{"compound": "an O vacancy near the interface of amorphous HfO2 on amorphous InGa3Zn2O8", "system": "0.7 Å into the amorphous InGa3Zn2O8 from interface 1, at a site bonded to 1 Ga + 1 Hf + 1 Zn", "method": "HISS", "remark": "one site in one model; shallow levels aren't counted; a nearby site is lower; a lower state of another sort isn't counted; a lower structure may be missing", "stable charge with the Fermi level at the VBM of amorphous InGa3Zn2O8 [e]": 2, "stable charge with the Fermi level at the CBM of amorphous InGa3Zn2O8 [e]": 0.00}
{"compound": "an O vacancy with added 2 H near the interface of amorphous Al2O3 on amorphous InGa3Zn2O8", "system": "1.2 Å into the amorphous Al2O3 from interface 1", "method": "TASK", "remark": "one site in one model; shallow levels aren't counted; the passivant doesn't stay bonded at the defect; includes a wider rearrangement of the stack; its depth differs with its charge", "stable charge with the Fermi level at the VBM of amorphous InGa3Zn2O8 [e]": 4, "stable charge with the Fermi level at the CBM of amorphous InGa3Zn2O8 [e]": 2}